First-principles data

crystal, symmetry, method, result
Si3GeSn2, "Imm2, orthorhombic", MS2, calculated smallest direct gap 1.065 eV
AgCsO, "I4/mmm, tetragonal", HSE06@PBE, calculated smallest direct gap 2.955 eV
SnPbBa2O6, "P4/mmm, tetragonal", PBE, shear modulus (Hill average) 72.45 GPa; Young's modulus (Hill average) 177.8 GPa; elastic constant C11 216.2 GPa; elastic constant C12 57.12 GPa; elastic constant C13 54.67 GPa; elastic constant C33 210.9 GPa
C14 Mn2Ti, -, r2SCAN, density of states within about 0.4 eV of the Fermi level 1.232 states/eV per atom